Calculated properties

compound & space group & case & theory & remark & result \\
\hline
h-BN & P63/mmc & N on B's site next to Si on B's site, at the measured lattice, charge +1, atom: B with 3 N at 1.42 to 1.54 Å, 2.7 Å from the defect & r2SCAN ΔSCF & such values missed their lab check, which had only other elements & B 1s binding energy shift with respect to the pristine bulk 1.50 eV; initial-state B 1s binding-energy shift with respect to the pristine crystal 1.66 eV; final-state contribution to the B 1s core-level shift relative to the perfect crystal -0.16 eV \\
α-cristobalite SiO$_2$(101) surface with 4.9 single silanol groups/nm² & - & reaction O-AlMe(OiPr)* + OH → O-AlMe(OCMe2)* + H2O (hydrogen abstraction by a radical; following O-H* + AlMe2(OiPr) → O-AlMe(OiPr)* + CH4; the grafted Al is bonded to one O and one OH of the surface), lateral cell size 1.63 nm² & rev-vdW-DF2//r2SCAN+rVV10 & not checked against measurements; no saddle was found & overall ΔE‡ including the desorption step (greatest rise from any state to any that follows it) 0.65 eV \\